InGaAl2N4 (P-6m2, hexagonal), at p = 2 GPa / LDA / hole mass (harmonic mean over directions): 0.580 m_e
MnFeCo2Ni4 (Pmm2, orthorhombic), -1% uniaxial strain parallel to [100] / PBE / volume: 11.2 Å³ per atom